Ti2Ru4PtAl3 (space group Cm), Ga substituting for Al (next to 3 Al, 8 Ru and 3 Ti), 1 in 9 by r2SCAN+SOC (remark: doubtful: it includes the strain energy of another functional's geometry) => substitution energy 0.70 eV
Ti$_{2}$VSi$_{2}$ (titanium vanadium silicide) (space group P4/mbm), As$_{\mathrm{Si}}$ center, 1 in 12 by MS-B86bl (remark: doubtful: it includes the strain energy of another functional's geometry) => substitution energy -0.36 eV
Cs$_{3}$Ag$_{3}$P$_{2}$ (cesium silver phosphide) (space group R$\bar{3}$m), Cd$_{\mathrm{Ag}}$ center, 1 in 12 by r2SCAN (remark: doubtful) => substitution energy 0.76 eV
α′-Ag3In (space group Pm-3m), Ta substituting for Ag, 1 in 24 by PBEsol (remark: doubtful) => substitution energy 1.34 eV